PBEsol gives ScMnPb (space group P4/nmm) a density of states within about 0.4 eV of the Fermi level of 0.863 states/eV per atom, a spin polarisation near the Fermi level of -13.06 %, a shear modulus (Hill average) of 35.37 GPa, a Young's modulus (Hill average) of 93.18 GPa, an elastic constant C11 of 126.5 GPa and an elastic constant C12 of 83.14 GPa.